Computed values

DFT (r2SCAN) gives the intrinsic stacking fault on (111) in a random diamond-cubic Si0.333Ge0.667 alloy (local composition same as the bulk alloy (unsegregated)) an expansion perpendicular to the fault plane of 0.038 Å.